When cubic AlP(110) (t_film = 15.5 Å) is calculated with HSE06@PBE, the calculated band gap is 1.9 eV. As measured, bulk AlP (F-43m) has a band gap of 2.5 eV (0 K). We ran Stillinger-Weber (force field) on the (11-20) surface of ZnHgSSe in P3m1 (8.3 Å film) and found that its surface energy is 0.8 J/m². We ran DFT (PBEsol) on ordered Cd0.5Zn0.5S(11-20) in No. 156 (t_film = 5.9 Å) and found that its ionization potential is 6.1 eV. When NiAl2 in P-3m1 is calculated with DFT (PBEsol), the density of states within about 0.4 eV of the Fermi level is 0.445 states/eV per atom. We ran SCAN on ordered Hf0.5Zr0.5S2(100) in No. 119 (t_film = 5.1 Å) and found that its electron affinity is 4.9 eV. When InAlPAs(11-20) in No. 160 (t_film = 8.2 Å) is calculated with DFT-LDA, the ionization potential is 5.5 eV. We ran PET-OMAD-S (machine-learned potential) on an ultrathin sheet of SnGeSb4Te6Se2 and found that its energy of formation is -0.1 eV per atom. We ran r2SCAN+rVV10 on Cd(110) in No. 139 (t_film = 13.6 Å) and found that its density of states within about 0.2 eV of the Fermi level is 0.295 states/eV per atom. When the (11-20) surface of MgZnSSe in R3m (8.1 Å film) is calculated with HSE06@PBE, the ionization potential is 6.8 eV. When the (100) surface of AgCuIn4 in I422 (10.2 Å film) is calculated with DFT (PBEsol), the work function is 4.1 eV. When a Pb-on-Sb substitution in Pt2Bi3Sb in No. 148 (1 in every 4 substituted) is calculated with DFT (PBE), the density of states within about 0.4 eV of the Fermi level is 0.375 states/eV per atom. We ran r2SCAN meta-GGA on CsRb2TaO8 in I-42m and found that its transverse speed of sound in a polycrystal is 1.721 km/s and its elastic Debye temperature is 220.1 K. When CdZnAl3GaO8 in P-1 is calculated with DFT (PBE), the energy of formation is -2.2 eV per atom. We ran DFT (PBEsol) on the (010) surface of β-PtI2 in P21/c (12.8 Å film) and found that its surface energy is 0.4 J/m². When Ti2W3 in No. 12 is calculated with PET-OMAD-S (machine-learned potential), the bulk modulus is 204 GPa. We ran DFT (PBE) on Co2GaSn(110) in No. 123 (t_film = 4.3 Å) and found that its mean distance to the nearest neighbour is 2.552 Å, its distance between the film's outermost nuclei is 2.635 Å and its shortest distance between two atoms is 2.501 Å. We ran SevenNet-l3i5 (machine-learned potential) on a neutral missing O atom (site 5 of 6) in MgZn2O3 in No. 156 (36-atom host supercell, chemical potentials taken from the elemental phases) and found that its defect formation energy is 4.0 eV. When Si6Sn5Ge in No. 157 is calculated with DFT (PBE), the volume is 27 Å³ per atom. We ran HSE06@PBE on a neutral P-on-As antisite (site 2 of 2) in Ga5PAs4 in Cm (30-atom cell) and found that its calculated widest gap near the Fermi level is 1.544 eV and its calculated gap between filled and empty levels is 1.544 eV. Measurements on undoped GaP0.2As0.8 (alloy, F-43m) find a band gap of 1.65 eV (300 K, direct, electroreflectance). When ordered SiSe1.5S0.5 in No. 5 is calculated with PET-OMat-S (machine-learned potential), the shear modulus (Hill average) is 13.51 GPa, the Young's modulus (Hill average) is 32.97 GPa, the highest zone-centre vibration of the computed cell is 483.5 cm⁻¹, the energy of mixing from SiS2 and SiSe2 in the I-42d structure is 4.918 meV/atom, the Poisson's ratio (Hill average) is 0.220 and the longitudinal speed of sound in a polycrystal is 3.344 km/s. When HgZn4Se4Te(100) in No. 44 (t_film = 8.4 Å) is calculated with SevenNet-l3i5 (machine-learned potential), the surface energy is 0.3 J/m². We ran r2SCAN+SOC on a neutral V vacancy in C15 TaV2 in Fd-3m (24-atom cell, Ta-rich) (remark: doubtful: it includes the strain energy of another functional's geometry) and found that its defect formation energy is 2.7 eV. When ε-Au3In(100) (t_film = 7.1 Å) is calculated with DFT (PBE) (remark: doubtful: it includes the strain energy of another functional's geometry), the surface energy is 0.4 J/m². When a (0001)-oriented film of Mg3Sn (around 13 angstroms thick, outermost magnesium swapped out for cadmium) is calculated with PW91, the work function is 3.9 eV.